Computed values

| Formula | Space group | Case | Theory | Remark | Result |
|---|---|---|---|---|---|
| amorphous In-Ga-Zn oxide (In:Ga:Zn = 5:1:3) | - | In atom (bonded to 5 O; 2.52 Å from the defect) at interstitial H (charge -1; as a hydroxyl; nearest metals Zn at 2.4 Å, Zn at 2.5 Å, In at 2.5 Å, In at 2.9 Å and In at 3.3 Å) | LAK on r2SCAN geometries | such values missed their lab check, which had only other elements; a learned potential made the glass; it may ionize in a larger cell; metals trap two of the electrons, and in HSE06 such forms are almost never as stable as charge +1; includes a lasting rearrangement of the glass | ¹¹⁵In quadrupolar coupling constant C_Q 258 MHz |
| gas-phase reaction TiCp(OMe)3 + H2O → TiCp(OH)(OMe)2 + MeOH | - | - | PBE0-D3(BJ) | - | absolute wavenumber of the transition state's imaginary normal mode 777 cm-1; d(O-H) of the breaking bond in the transition state 1.189 Å; d(Ti-O) of the breaking bond in the transition state 2.091 Å; transition-state O-H bond length (bond being formed) 1.203 Å; transition-state Ti-O bond length (bond being formed) 2.140 Å |
| TaC | Fm-3m | B trapped at a vacancy of C, B next to 6 Ta | r2SCAN meta-GGA | - | minimum B-Ta distance 2.24 Å; distance from B to the nearest ideal C lattice site (vacant) 0.00 Å |
| ZrO2 | P42/nmc | Na on Zr's site | r2SCAN meta-GGA | this charge state isn't settled | distance between Na and its nearest neighbor O in the +3 charge state 2.17 Å; off-center displacement of Na (charge state +3) 0.36 Å; distance between Na and its nearest neighbor O in the -1 charge state 2.23 Å; off-center displacement of Na (charge state -1) 0.08 Å |
| gas-phase reaction Al(CH2CHCH2)(CH3)2 → AlH(CH3)2 + CH2CCH2 | - | - | ωB97M-V//PBE0-D3(BJ) | this method missed its lab check | heat of reaction, ΔH, at 298 K 171.3 kJ mol⁻¹ |
| gaseous YI3 | - | name: yttrium triiodide | binary-encounter-Bethe (BEB) theory on Hartree-Fock orbitals with an ωB97M-V threshold | not checked against measurements; Hartree-Fock's electronic state may differ from DFT's | k_ion (Maxwellian electrons, kBT = 2 eV) 9.7e-16 m³/s; k_ion (Maxwellian electrons, kBT = 3 eV) 7.3e-15 m³/s; k_ion (Maxwellian electrons, kBT = 5 eV) 4.2e-14 m³/s; k_ion (Maxwellian electrons, kBT = 10 eV) 1.8e-13 m³/s |
| the reaction Si2H6* → 2 SiH3* on Si-terminated tetragonal WSi2(112) | - | - | optB88-vdW//rev-vdW-DF2 | the same calculation in rev-vdW-DF2 missed its lab check | activation energy (Ea) relative to the adsorbed reactant state 0.66 eV; ETS − E(gas-phase reactant) 0.19 eV |
| gas-phase ion-pair formation e⁻ + MgCl(NHtBu) → Mg(NHtBu)⁺ (rearranged) + Cl⁻ + e⁻ | - | - | PBE0-D3(BJ)//ωB97X-D3(BJ) | not checked against measurements | 0 K thermochemical threshold energy 7.91 eV |
| non-crystalline Si3N4 with 4.3 surface NH2 and 4.3 surface NH per square nanometer | - | reaction NH2* + triazole → C2H2N3* + NH3 (triazole = 1,2,4-triazole), 1.16 nm² surface unit cell | r2SCAN+rVV10 | this method missed its lab check on barriers; a lower path may exist; its edge-sharing tetrahedra may be unusually reactive; one patch of a glass that a learned potential made; the slab has a lower form | activation energy from the adsorbed state 1.41 eV; TS energy relative to separated reactants 0.33 eV |
| YNiGa2 | No. 63 | after r2SCAN structural relaxation, unit cell with a < c < b | PBEsol + Boltzmann transport with a constant mean free path | the same calculation in r2SCAN missed its lab check; so anisotropic that a polycrystal's value can lie far from the mean | ordinary Hall coefficient for B ∥ a and ωcτ ≪ 1 at 295 K (RH < 0 for electrons) 0.204 ×10⁻¹⁰ m³/C; ordinary Hall coefficient R0 at 295 K in a weak field parallel to b (negative for electron-like carriers) 4.49 ×10⁻¹⁰ m³/C; initial slope dρ_H/dB of the ordinary Hall resistivity at 295 K for B ∥ c (negative if electron-like) 2.68 ×10⁻¹⁰ m³/C; direction-averaged ordinary low-field Hall coefficient RH at 295 K (negative for electrons) 2.46 ×10⁻¹⁰ m³/C |
| gas-phase reaction TaCl4(NH2) → TaCl4 + NH2 | - | - | CCSD(T)//PBE0-D3(BJ) | not checked against measurements | ΔH_diss(298 K) of the bond 354.7 kJ mol⁻¹ |
| am-InGaZnO4 | - | O atom (bonded to 2 In and 1 Ga; to 2 In, 1 Ga and 1 Zn without the defect; 2.73 Å from the defect) at an O vacancy (charge +2; the missing O was bonded to 2 In, 1 Ga and 1 Zn; nearest metals In at 2.3 Å, Zn at 2.4 Å, In at 2.5 Å, Ga at 2.8 Å and Zn at 3.3 Å) | r2SCAN meta-GGA | such values missed their lab check; a learned potential made the glass | ¹⁷O quadrupolar coupling constant C_Q 3.05 MHz; electric field gradient asymmetry parameter 0.83 |
| AlMe3 adsorbed on fluorinated β-Ga2O3(010), with 2.9 terminal F and 8.7 bridging F per nm² | - | molecular adsorption, coverage 0.73 nm⁻² | ωB97M-V//r2SCAN+rVV10 | not checked against measurements; partly dissociated, with a bond stretched by over 18%; counts from the monomer, though the vapour can be largely dimers; the surface is metastable, as it has a lower form; at best metastable, as a reacted form is lower in r2SCAN+rVV10 | binding energy to the surface (negative if bound) -2.11 eV |
| single Hf atom on freestanding 1T-PtS2 monolayer with two S vacancies at nearest sites on opposite faces | - | - | RPBE on r2SCAN+rVV10 geometries | not checked against measurements; may not be converged; the empty opening is metastable; leaving the opening costs more; a lower state that displaces an atom of the sheet isn't counted; a site away from the opening is lower | trans-sheet penetration energy barrier measured from the deepest adsorption or binding site 0.69 eV |
| the aqueous equilibrium [Hf(OH)4(H2O)2] + CH3O3S⁻ + H⁺ ⇌ [Hf(CH3O3S)(OH)3(H2O)2] + H2O | - | ligand, in any protonation state: methanesulfonate | PBE0-D3(BJ)/SMD//B3LYP-D4 with 12 explicit outer waters | not checked against measurements, and ωB97M-V/SMD's mean absolute error on binding constants is 1.8 log units | log K at 25 °C 5.1 |
| amorphous 4:2:3 indium-gallium-zinc oxide | - | O atom (bonded to 3 In and 1 Zn; 3.93 Å from the defect) at interstitial H (charge +1; as a hydroxyl; nearest metals Ga at 2.4 Å, In at 2.7 Å, Ga at 2.8 Å, In at 2.8 Å and In at 2.8 Å) | r2SCAN meta-GGA | not checked against measurements; a learned potential made the glass; without the cell's charged background, about 0.2 eV higher per unit of positive charge; with the core hole its sign may differ | initial-state contribution to the O 1s binding energy shift from the average over O atoms in the defect-free film -0.23 eV; ΔEB(O 1s, initial state) with respect to the same site in the defect-free cell 0.10 eV |
| (010) YF3 surface | - | ligand transfer F* + Al(CH3)3 → CH3* + AlF(CH3)2, which hands CH3 to a top Y atom (originally bonded to 8 F), surface unit cell of 1.66 nm² | transition-state theory on rev-vdW-DF2//r2SCAN+rVV10 | r2SCAN+rVV10 missed its lab check on barriers; a higher saddle may lie on the way; a lower path may exist; the products lie above the transition state; the saddle may be that of another motion | common logarithm of the reaction frequency per free site in s⁻¹ at 150 °C, gas supplied at 1 Torr -2.3; common logarithm of the reaction frequency per free site in s⁻¹ at 250 °C, gas supplied at 1 Torr -1.8; common logarithm of the reaction frequency per free site in s⁻¹ at 350 °C, gas supplied at 1 Torr -1.5; log10 k_ads→TS (s⁻¹) at 150 °C, adsorbed state as reactant 0.6; log10 k_ads→TS (s⁻¹) at 250 °C, adsorbed state as reactant 3.0; log10 k_ads→TS (s⁻¹) at 350 °C, adsorbed state as reactant 4.6 |
| zinc-blende CdS | F-43m | interstitial Mg | r2SCAN meta-GGA | - | Bader charge of the Mg atom in charge state +2 1.68 e |
| wurtzite AlN with B on 16.7% of the cation sites, with the dopants filling whole columns along c | - | stress-free, Al40B8N48 cell, uniform polarization reversal through the layered hexagonal structure | DFT-LDA | the same calculation in r2SCAN+rVV10 missed its lab check; real films switch at far lower fields | homogeneous-switching coercive field from the path's steepest slope, forward 36.9 MV/cm; Ec,int from the path's maximum slope, backward direction 36.9 MV/cm |
| amorphous 2:1:3 indium-gallium-zinc oxide | - | O atom (bonded to 3 In and 1 Zn; 2.76 Å from the defect) at an O vacancy (charge 0; the missing O was bonded to 2 In and 1 Zn; nearest metals Zn at 1.7 Å, In at 1.9 Å, In at 2.1 Å, In at 3.3 Å and Zn at 3.5 Å) | LAK on r2SCAN geometries | such values missed their lab check; a learned potential made the glass; it may ionize in a larger cell | ¹⁷O quadrupolar coupling constant C_Q 2.02 MHz |
| splitting of chemisorbed SiI3N(CH3)2 into adsorbed SiI2N(CH3)2 and an iodine adatom on Si-terminated Mo3Si(110) | - | - | rev-vdW-DF2 | not checked against measurements; an adsorbate has partly split | reaction energy with each species adsorbed separately -1.47 eV |
| H-covered Si(100)-p(2×1) with all dimers doubly occupied (one H per dimer Si) | - | Hf atom (in C9H17HfN2; bonded to 2 N and 5 C, and to Si of the surface) of the adsorbed product of the step Si-H* + HfCp(NMe2)3 → Si-Hf(C5H5)(NMe2)2* + HNMe2, θ = 0.85 nm⁻² | r2SCAN ΔSCF on r2SCAN+rVV10 geometries | not checked against measurements; the product may have lower forms; less sure for a transition metal in a compound | Hf 4f7/2 XPS chemical shift relative to hafnium bonded to 3 N and 5 C in gaseous cyclopentadienyl tris(dimethylamino)hafnium -0.10 eV; initial-state part of the Hf 4f7/2 shift (relative to Hf bonded to 3 N and 5 C in gaseous HfCp(NMe2)3) 1.30 eV; final-state (screening) part of the Hf 4f7/2 shift (relative to Hf bonded to 3 N and 5 C in gaseous HfCp(NMe2)3) -1.40 eV |
| bare W(110) surface | - | MoCl5 adsorbed on a full inhibitor layer of pentanenitrile (bound by BuCN → C5H8N* + ½ H2; 2.7 per nm²), less one molecule per cell,, 1.48 nm² surface unit cell | transition-state theory on r2SCAN+rVV10 | not checked against measurements; with estimated vibrations | activation energy for molecular desorption from the Arrhenius equation at 400 °C 4.71 eV; log10 of the pre-exponential factor for molecular desorption in s⁻¹ at 400 °C 18.7; base-10 logarithm of the rate constant for desorption of the intact molecule in s⁻¹ at 250 °C -26.7; base-10 logarithm of the rate constant for desorption of the intact molecule in s⁻¹ at 400 °C -16.6; base-10 logarithm of the rate constant for desorption of the intact molecule in s⁻¹ at 550 °C -10.2 |
| clean (110) surface of NiAl | - | surface Al atom (bonded to 8 Ni and 6 Al, and to N of the adsorbate; 2.0 Å below the adsorbate-free surface's top heavy atom) beside adsorbed atomic N, θ = 1.08 nm⁻² | RPBE ΔSCF on r2SCAN+rVV10 geometries | its lab check passed, but had no case like this; its calibration, in a metal, may not carry over; a bond of the surface opens | Fermi-referenced Al 2p3/2 XPS binding energy calibrated to a single measured peak 72.87 eV |